| crystal | symmetry | method | result |
|---|---|---|---|
| Tl$_{3}$I$_{2}$Cl | C2/c, #15 | r2SCAN+rVV10 | formation energy per atom -0.85 eV per atom |
| Ba$_{2}$AgP$_{2}$O$_{8}$ | C2/m, #12 | r2SCAN meta-GGA | number of 4d electrons per silver atom in filled states 9.4; occupied Ag 4d band centre relative to the VBM -3.25 eV; number of 5p electrons per barium atom in filled states 5.9; occupied Ba 5p band centre relative to the VBM -10.78 eV; number of 3p electrons per phosphorus atom in filled states 1.0; occupied P 3p band centre relative to the VBM -5.29 eV |